Calculated properties

C12H4N4S3 (Pna21), at 1.5 GPa by r2SCAN+D3(BJ) → volumetric strain -8.228 %
ScPt5Sb (P4/mmm), at 1.5 GPa by r²SCAN → volumetric strain -0.764 %
In<sub>2</sub>Al<sub>5</sub>P<sub>3</sub>As<sub>4</sub> (R3m), at 4 GPa by r²SCAN → volumetric strain -4.668 %
C<sub>2</sub>H<sub>9</sub>N<sub>11</sub>O<sub>8</sub> (C2/c), at 0.5 GPa by r2SCAN+D3(BJ) → volumetric strain -2.054 %